Q: What does DD-PBE0 give for diffusion of the O self-interstitial in bulk rock-salt MgO (charge state q = 0) (remark: the same calculation in r2SCAN missed its lab check)?
A: The energy barrier for migration is 1.71 eV.

Q: What does GGA-PBEsol give for diffusion of the pair of substitutional Mn and a vacancy on Ni sites along the Σ5 (310)[001] symmetric tilt grain boundary in CsCl-type NiAl (remark: not checked against measurements; a lower path may exist)?
A: The migration energy along [001] is 1.73 eV, the migration energy along [1-30] is 3.73 eV, the excess migration barrier over bulk for the easiest direction is -0.97 eV and the migration barrier in the easiest direction minus the bulk's, plus the segregation energy is -1.55 eV.

Task: estimate the optB86b-vdW on r2SCAN geometries result for Sb diffusion via vacancies in IrAl (Pm-3m, cubic) (substitutional on the Al site, paired with V_Al) (remark: not checked against measurements; an upper bound; activation energies built on it missed their lab check).
Answer: activation energy for migration in three dimensions 1.91 eV and highest saddle-point energy for solute jumps, relative to the most stable solute–vacancy pair 1.58 eV

Q: What does r²SCAN give for Sn_i migration in hafnium diboride (HfB2) (P6/mmm, hexagonal) (remark: not checked against measurements)?
A: The migration barrier within the (001) plane is 3.29 eV, the upper bound on the migration barrier for three-dimensional diffusion is 6.33 eV, the ΔE (true interstitial − most stable form, on a host atom's site) is 5.43 eV and the direct interstitial hopping barrier (no intermediate substitutional configuration) is 0.97 eV.

Task: estimate the RPBE result for diffusion of the interstitial O along the coincidence interface of C54 TiSi2(001) with N-terminated TiN(111) (7:19 commensurate surface cells, twist angle 4.2°, in-plane strains of -3.1% and -3.6% in TiN, axes chosen so that a < b < c) (remark: the same calculation in r2SCAN missed its lab check; an idealized interface; some host atoms leave their sites in the lowest form).
Answer: migration energy along [110] 1.28 eV, migration energy in the plane, orthogonal to [110] 1.28 eV, excess migration barrier over bulk for the easiest direction 0.93 eV and migration barrier in the easiest direction minus the bulk's, plus the segregation energy -1.47 eV

Task: estimate the r²SCAN result for Al migration by the vacancy mechanism in ScAl (Pm-3m) (self-diffusion) (remark: not checked against measurements; the whole cell distorts, so it may depend on the cell's size; an upper bound; activation energies built on it missed their lab check).
Answer: activation energy for migration in three dimensions 2.73 eV

Q: What does r²SCAN give for Mo_i migration in Ta2AlC (P63/mmc, hexagonal) (remark: not checked against measurements)?
A: The migration barrier within the (001) plane is 1.18 eV, the upper bound on the migration barrier for three-dimensional diffusion is 8.72 eV and the highest saddle-point energy along the Mo diffusion path relative to bulk Mo is 3.90 eV.

Task: estimate the r²SCAN result for W diffusion via vacancies in titanium trialuminide (TiAl3) (I4/mmm, tetragonal) (starting from an W_Al–V_Al pair, whose minimum-energy arrangement puts W on the Ti sublattice) (remark: not checked against measurements; a lower, disordered structure isn't counted; an upper bound; activation energies built on it missed their lab check).
Answer: migration barrier within the (001) plane 1.65 eV, upper bound on the migration barrier for three-dimensional diffusion 2.31 eV and highest saddle-point energy for solute jumps, relative to the most stable solute–vacancy pair 1.57 eV

Q: What does optB86b-vdW on r2SCAN geometries give for Rh diffusion via vacancies in aluminum (Al) (Fm-3m, cubic) (substitutional on the Al site, paired with V_Al) (remark: not checked against measurements)?
A: The activation energy for migration in three dimensions is 1.31 eV, the highest saddle-point energy for solute jumps, relative to the most stable solute–vacancy pair is 1.31 eV and the solute–vacancy binding energy (positive = attractive) is -0.04 eV.

Task: estimate the PBEsol on r2SCAN geometries result for K diffusion via vacancies in titanium (Ti) (P63/mmc, hexagonal) (substitutional on the Ti site, paired with V_Ti) (remark: not checked against measurements; a structure wasn't relaxed in its final electronic state).
Answer: activation energy for migration in three dimensions 1.27 eV, highest saddle-point energy for solute jumps, relative to the most stable solute–vacancy pair 1.28 eV and solute–vacancy binding energy (positive = attractive) 1.13 eV

Q: What does GGA-PBEsol give for diffusion of the pair of substitutional Cl and a vacancy on Al sites along the Σ5 (210)[001] symmetric tilt grain boundary in L12 Al3Sc (remark: not checked against measurements)?
A: The migration energy along [001] is 1.58 eV, the migration energy along [1-20] is 1.73 eV, the excess migration barrier over bulk for the easiest direction is 0.07 eV and the migration barrier in the easiest direction minus the bulk's, plus the segregation energy is -2.23 eV.

Task: estimate the RPBE on r2SCAN geometries result for vanadium diffusion via vacancies in trinickel silicide (Ni3Si) (Pm-3m, cubic) (substitutional on the Ni site, paired with V_Ni) (remark: not checked against measurements; an upper bound; activation energies built on it missed their lab check).
Answer: activation energy for migration in three dimensions 0.82 eV and highest saddle-point energy for solute jumps, relative to the most stable solute–vacancy pair 0.53 eV

Q: What does optB86b-vdW on r2SCAN geometries give for Fe diffusion via vacancies in RuTi (Pm-3m, cubic) (substitutional on the Ru site, paired with V_Ru) (remark: not checked against measurements; an upper bound; activation energies built on it missed their lab check)?
A: The activation energy for migration in three dimensions is 4.09 eV and the highest saddle-point energy for solute jumps, relative to the most stable solute–vacancy pair is 3.43 eV.

Task: estimate the HSE result for Ca_i migration in wurtzite beryllium oxide (path: the lowest for long-range travel within one plane, charge +2) (remark: depends on the cell's size; not checked against measurements).
Answer: diffusion energy barrier 2.01 eV, ΔVm (> 0 if the migration barrier rises under compression) -0.1 Å^3, dE_m/dε for in-plane biaxial strain, (001) plane (ε > 0 in tension) 216 meV/%, lowest (signed) strain coefficient of the migration energy among orientations, under uniaxial tension along [100] 70 meV/% and highest change in migration barrier per unit tensile strain over all orientations, uniaxial stress along [100] 86 meV/%

Q: What does PBEsol on r2SCAN geometries give for Ir_i migration in hafnium nitride (HfN) (Fm-3m, cubic) (remark: not checked against measurements)?
A: The activation energy for migration in three dimensions is 1.28 eV, the highest saddle-point energy along the Ir diffusion path relative to bulk Ir is 10.70 eV, the ΔE (true interstitial − most stable form, on a host atom's site) is 1.00 eV and the direct interstitial hopping barrier (no intermediate substitutional configuration) is 0.28 eV.

Task: estimate the RPBE on r2SCAN geometries result for Y migration by the vacancy mechanism in Nb4N3 (I4/mmm) (on Nb's site, paired with a vacancy of Nb) (remark: not checked against measurements; activation energies built on it missed their lab check).
Answer: migration barrier within the (001) plane 3.59 eV, upper bound on the migration barrier for three-dimensional diffusion 4.30 eV and highest saddle-point energy for solute jumps, relative to the most stable solute–vacancy pair 3.59 eV

Q: What does r²SCAN give for Hf diffusion via vacancies in silver (Ag) (Fm-3m, cubic) (substitutional on the Ag site, paired with V_Ag) (remark: not checked against measurements)?
A: The activation energy for migration in three dimensions is 0.94 eV, the highest saddle-point energy for solute jumps, relative to the most stable solute–vacancy pair is 0.94 eV and the solute–vacancy binding energy (positive = attractive) is 0.03 eV.

Q: What does HSE give for diffusion of B-site Ca via B vacancies in c-boron nitride (path: the lowest for long-range travel, charge -4) (remark: not checked against measurements)?
A: The diffusion energy barrier is 4.06 eV, the ΔVm (> 0 if the migration barrier rises under compression) is 0.1 Å^3, the strain derivative of the migration barrier for biaxial strain in the (001) plane (tensile positive), minimum over orientations is -138 meV/%, the dE_m/dε for in-plane biaxial strain, (001) plane (ε > 0 in tension, max. over orientations) is 221 meV/%, the lowest (signed) strain coefficient of the migration energy among orientations, under uniaxial tension along [110] is -235 meV/% and the highest change in migration barrier per unit tensile strain over all orientations, uniaxial stress along [110] is 216 meV/%.

Q: What does RPBE on r2SCAN geometries give for V migration by the vacancy mechanism in MoP (P-6m2) (on Mo's site, paired with a vacancy of Mo) (remark: not checked against measurements; activation energies built on it missed their lab check)?
A: The migration barrier within the (001) plane is 3.81 eV, the upper bound on the migration barrier for three-dimensional diffusion is 5.07 eV and the highest saddle-point energy for solute jumps, relative to the most stable solute–vacancy pair is 2.91 eV.

Q: What does r²SCAN give for Fe migration by the interstitial mechanism in TiB2 (P6/mmm) (remark: not checked against measurements)?
A: The migration barrier within the (001) plane is 0.22 eV and the activation energy for migration in three dimensions is 2.07 eV.

Q: What does optB86b-vdW on r2SCAN geometries give for Ca migration by the vacancy mechanism in CoSi2 (Fm-3m) (on Si's site, paired with a vacancy of Si) (remark: not checked against measurements; an upper bound; activation energies built on it missed their lab check)?
A: The activation energy for migration in three dimensions is 3.11 eV.